Calculated properties

Crystal	Symmetry	Case	Functional	Remark	Ionization energy [eV]
indium monosulfide	#160	sheet, 4-layer slab	PBE+D3(BJ)	doubtful	5.9
ordered AlP0.2As0.8 (100)	#119	slab thickness = 6.0 Å	LDA	-	5.4
Li4OI2	#139	sheet, 1 monolayer	PBEsol+D3(BJ)	-	6.0
Si4H	-	sheet	optB86b-vdW	-	4.9
Cs2FI (11-20)	#166	slab thickness = 9.6 Å	PBE	-	5.2
calcium fluoride	-	(010) film, thickness ≈ 8 Å	PBE	-	8.0
PaSb2	P4/nmm	(100) surface, 8.6 Å film	PBEsol	-	4.4
MgZrN2	R-3m	(11-20) surface, 4.8 Å film	HSE06	-	3.9
GeSiN2O (010)	#9	slab thickness = 11.3 Å	LDA	-	6.7
yttria	-	(100) film, thickness ≈ 11 Å	HSE06@PBE	-	6.4
Mg4SSe3	P-6m2	(11-20) surface, 11.1 Å film	LDA	-	5.6
Pt2TiS2Se4	#8	sheet, 2-layer slab	PBE	doubtful	5.5
HfSiC2 (11-20)	#160	slab thickness = 5.0 Å	PBE	-	3.7
Hg3S2Te (11-20)	#156	slab thickness = 8.8 Å	HSE06	-	5.8
tolbachite (cupric chloride)	-	sheet, 3-layer slab	PBE	-	6.6
BiSnSbTe4	#160	sheet, 2-layer slab	HSEsol	doubtful	5.1
γ-TaNO (001)	-	slab thickness = 19.2 Å	PBE0@PBE	-	7.2
K3P	P63/mmc	(0001) surface, 10.1 Å film	PBEsol	-	2.1
LaSi2NbO8 (100)	#119	slab thickness = 10.3 Å	LDA	-	7.3
AlIn2As3 (100)	#119	slab thickness = 6.4 Å	RPBE+D3	-	5.0
ordered Sc0.5In0.5N	-	(11-20) film, ≈7 Å thick, Sc → Al substitution at the outermost Sc sites	PBEsol	-	5.6
InAlSc2N4 (010)	#8	slab thickness = 7.8 Å	PBEsol	-	4.1
Al2AsN (010)	#8	slab thickness = 5.4 Å	PBEsol	-	4.9
AlInCu2O4 (010)	#12	slab thickness = 6.1 Å	PBE	-	4.6